Crystal; Space group; System; Method; Remark; Result
tetragonal HfCuSi2 (100) surface; P4/nmm; 7.3 Å thin film; r²SCAN; -; D(E) averaged from about 0.2 eV below to about 0.2 eV above EF 0.503 states/eV per atom
δ-Ni2Al3; -; -; GGA-PBEsol; -; D(E) averaged from about 0.4 eV below to about 0.4 eV above EF 0.285 states/eV per atom
Au2Cu8Si; C2/m; (100) surface, 12.7 Å film; r2SCAN+SOC; -; calculated electronic band gap 0.00 eV
tetragonal AuAg2In (100) surface; I-4m2; 4.2 Å thin film; GGA-PBEsol; doubtful; D(E) averaged from about 0.2 eV below to about 0.2 eV above EF 0.301 states/eV per atom
Ag2CuAl2; R-3m; (10-11) surface, 9.9 Å film; DFT-LDA; -; work function φ 4.23 eV
tetragonal LiYF4 (001) surface; I41/a; 10.7 Å thin film; optB88-vdW; doubtful: it includes the strain energy of another functional's geometry; γ_surf 0.89 J m-2
Ta4WRu; P4/mmm; -; GGA-PBEsol; -; calculated electronic band gap 0.00 eV
MgSn3Zn2O6; Cm; neutral Zn vacancy (site 2 of 2), 24-atom cell; rVV10; -; "calculated largest gap near EF 1.761 eV; calculated energy of the lowest unoccupied state relative to the highest occupied state 0.000 eV"
monoclinic Ag4Si2SeSTe4; Cm; -; HSE; -; cell volume per atom 27.8 Å^3/atom
RuZn3Cd3; C2/m; -; PET-OMat-S (machine-learned potential); -; E_f 0.03 eV atom⁻¹
Y2Ir4RhB4; Fmmm; -; r²SCAN; -; D(E) averaged from about 0.4 eV below to about 0.4 eV above EF 0.255 states/eV per atom
orthorhombic AgCu2PS4; Pmn21; Sn atom occupying a Cu lattice site, 1 in every 8 substituted; revPBE0; doubtful; calculated largest gap near EF 1.458 eV